GGA-PBE predicts that Se-site As in a sheet of Ga2SeS (substituted fraction x = 1/8) has an ionization potential of 5.7 eV.

rev-vdW-DF2 predicts that a two-dimensional crystal of CrOBr (space group Pmmn, no. 59) (1L) has an ionization potential of 5.4 eV.

GGA-PBE gives the (110) surface of chalcopyrite CuGaS2 (space group I-42d) (5.7 Å film) an ionization potential of 5.5 eV.

GGA-PBEsol predicts that the (111) facet of cubic SrF2 (space group Fm-3m, no. 225) (16.6 Å thick) has an ionization potential of 7.7 eV. In experiments on SrF2 (Fm-3m), the ionisation energy is 10.96 eV (printed as work function, counted from valence band top).

DFT-LDA predicts that the (11-20) facet of ScAlN2 (space group P3m1, no. 156) (10.0 Å thick) has an ionization potential of 4.6 eV.

GGA-PBE predicts that the (11-20) surface of SrAs2O6 (space group P-31m) (7.4 Å film) has an ionization potential of 7.2 eV.

GGA-PBE predicts that a (100) film of RbGaF4 (about 7 Å thick (on the ordered crystal's own axes), with H for the outermost F) has an ionization potential of 7.3 eV.

HSE06@PBE predicts that the (110) facet of RbNaHI (space group P4mm, no. 99) (9.2 Å thick) has an ionization potential of 5.3 eV.

PBE+D3(BJ) gives the (11-20) facet of CaCd2P2 (space group P-3m1, no. 164) (6.5 Å thick) an ionization potential of 4.5 eV.

GGA-PBE gives the (100) facet of NaLaCd4P4 (space group P2/m, no. 10) (14.0 Å thick) an ionization potential of 4.3 eV.

GGA-PBEsol predicts that the (11-20) facet of NaSbTe2 (space group P3m1, no. 156) (7.8 Å thick) (remark: doubtful: the cells may differ in a second way, such as a distortion that only some of them made, so their differences needn't come from the stated change) has an ionization potential of 5.1 eV.

GGA-PBE predicts that the (110) facet of B3 AlAs (16.2 Å thick) has an ionization potential of 5.3 eV. Experiment gives AlAs (F-43m) an ionisation energy of 6 eV.

PW91 predicts that the (110) facet of chalcopyrite AgAlS2 (9.9 Å thick) has an ionization potential of 6.1 eV.

DFT-LDA predicts that a sheet of SnBiInTe4 (space group R3m) (2 layers) (remark: doubtful) has an ionization potential of 4.8 eV.

PBE0@PBE predicts that a two-dimensional crystal of PtPdSe2S2 (remark: doubtful) has an ionization potential of 6.7 eV.

PBE+D3(BJ) predicts that the (11-20) facet of Ga2NAs (space group R3m, no. 160) (3.6 Å thick) has an ionization potential of 4.6 eV.

PBE0@PBE predicts that the (010) facet of SnSiO4 (space group Cmmm, no. 65) (6.4 Å thick) has an ionization potential of 9.2 eV.

HSE predicts that a sheet of TiSn3S7Se (space group Cm) (2 layers) has an ionization potential of 7.1 eV.

GGA-PBE predicts that the (001) surface of GeSiO4 (space group P21) (7.0 Å film) has an ionization potential of 8.1 eV.

PBE+D3 gives the (11-20) surface of wurtzite AlP (space group P63mc) (9.7 Å film) an ionization potential of 5.7 eV.

GGA-PBEsol gives the (010) facet of BaSeS (space group Cc, no. 9) (9.9 Å thick) an ionization potential of 4.4 eV.

HSE predicts that the (110) surface of β-HgS (space group F-43m) (6.2 Å film) has an ionization potential of 6.1 eV. Experiment gives HgS (phase not stated) an ionisation energy of 5.9 eV (photoelectric threshold).

GGA-PBE gives the (110) surface of chalcopyrite CuGaSe2 (space group I-42d) (4.0 Å film) an ionization potential of 5.6 eV.

GGA-PBE gives a sheet of WSe2 an ionization potential of 5.1 eV.